r2SCAN+rVV10 run on Pb2CdO2BrCl in #8 finished: formation energy = -1.35 eV per atom
r²SCAN run on HfAs2 in P4/nmm finished: interband ε2 (0.5 eV) = 30, interband ε2 (0.75 eV) = 22, interband ε2 (1 eV) = 15, interband ε2 (1.25 eV) = 8.9, interband ε2 (1.5 eV) = 14, interband ε2 (2 eV) = 20